{"formula": "MgScNi (110)", "sg": "P4/mmm", "case": "4.5 Å film", "xc": "DFT-HSE06", "work function [eV]": 3.52}
{"formula": "Ru₂CoCuAl₂ (110)", "sg": "P4/mmm", "case": "8.2 Å film", "xc": "DFT-r2SCAN", "work function [eV]": 4.82}
{"formula": "CsCl-type LiTl (110)", "case": "21.7 Å film", "xc": "r2SCAN+SOC", "work function [eV]": 3.62}
{"formula": "TiGe (001)", "sg": "Cmcm", "case": "16.5 Å film", "xc": "optB86b-vdW", "work function [eV]": 4.10}
{"formula": "TaCo₃ (0001)", "sg": "P6₃/mmc", "case": "6.2 Å film", "xc": "DFT-r2SCAN", "work function [eV]": 4.84}
{"formula": "PdZn₈ (110)", "sg": "I4/mmm", "case": "11.5 Å film", "xc": "DFT-HSE06", "work function [eV]": 4.27}
{"formula": "Ru₂PtAl₃ (100)", "sg": "Cmmm", "case": "8.4 Å film", "xc": "DFT-HSE06", "work function [eV]": 4.78}
{"formula": "cobalt (0001)", "sg": "P6/mmm", "case": "4.0 Å film", "xc": "PBEsol+SOC", "work function [eV]": 4.96, "measured": "Co (P63/mmc): work function = 5.2 eV (single crystal, (0001) face, angle-resolved photoemission)"}
{"formula": "HfGeTe", "case": "(100) film, about 10 Å thick, with Sn for the outermost Ge", "xc": "DFT-PBEsol", "work function [eV]": 4.30}
{"formula": "SrZn2", "case": "(10-11) film, about 14 Å thick", "xc": "DFT-r2SCAN", "work function [eV]": 2.60}
{"formula": "TaPt2Ni", "sg": "Pmmn", "case": "(100) surface, 6.6 Å film", "xc": "DFT-PBEsol", "work function [eV]": 5.07}
{"formula": "HfNbSn2S8", "case": "neutral Sn vacancy (site 2 of 2) in a sheet, 36-atom cell", "xc": "DFT-HSE06", "remark": "doubtful", "work function [eV]": 6.82}
{"formula": "Ni2CuAl3", "sg": "P4/mmm", "case": "(110) surface, 4.1 Å film", "xc": "DFT (LDA)", "work function [eV]": 4.86}
{"formula": "ZrTi3Te8", "case": "neutral Te vacancy (next to 2 Ti and 1 Zr) in a sheet, 36-atom cell", "xc": "DFT-PBEsol", "work function [eV]": 4.77}
{"formula": "ScPd₄As₂ (001)", "sg": "P4₂/mnm", "case": "10.0 Å film", "xc": "DFT-r2SCAN", "work function [eV]": 4.64}
{"formula": "MgZrPdCu (110)", "sg": "F4̄3m", "case": "11.3 Å film", "xc": "DFT-HSE06", "work function [eV]": 3.66}
{"formula": "Y₂IrGa₃ (101̄0)", "sg": "P6₃/mmc", "case": "14.1 Å film", "xc": "DFT-PBEsol", "work function [eV]": 3.15}
{"formula": "V₅Ru₂ (001)", "sg": "C2/m", "case": "13.1 Å film", "xc": "BLYP", "work function [eV]": 2.94}
{"formula": "ZrTi₄Co (110)", "sg": "P4/mmm", "case": "8.3 Å film", "xc": "DFT (LDA)", "work function [eV]": 3.48}
{"formula": "Pd6Sb2P", "sg": "P-62m", "case": "(10-10) surface, 6.0 Å film", "xc": "DFT-r2SCAN", "remark": "doubtful: the k-mesh, or the interpolation on it, may be too coarse", "work function [eV]": 4.58}
{"formula": "Ti₂GaC MAX phase (101̄0)", "case": "5.3 Å film", "xc": "DFT (LDA)", "work function [eV]": 4.38}
{"formula": "Sc4PtNi2Au", "sg": "R-3m", "case": "(11-20) surface, 11.4 Å film", "xc": "DFT-r2SCAN", "work function [eV]": 3.54}
{"formula": "Sc₃NiAl₃Si₂ (101̄0)", "sg": "P6̄2m", "case": "22.7 Å film", "xc": "DFT (LDA)", "work function [eV]": 3.57}
{"formula": "Ti₅Co₄Cu (110)", "sg": "P4/mmm", "case": "4.1 Å film", "xc": "DFT-r2SCAN", "remark": "doubtful", "work function [eV]": 4.11}